| Crystal | Case | Theory | Remark | Log10 of the binding constant at 25 °C |
|---|---|---|---|---|
| formation of [Ru(C<sub>2</sub>H<sub>2</sub>O<sub>2</sub>S)(H<sub>2</sub>O)<sub>4</sub>]⁺ from [Ru(H<sub>2</sub>O)<sub>6</sub>]³⁺ and C<sub>2</sub>H<sub>2</sub>O<sub>2</sub>S²⁻ in aqueous solution with release of 2 H<sub>2</sub>O | ligand, in any protonation state: thioglycolate | PBE0-D3(BJ)/SMD//B3LYP-D4 with no outer waters | the same calculation in ωB97M-V/SMD missed its lab check; the method's mean absolute error on like measurements is 8.8 log units | 52.0 |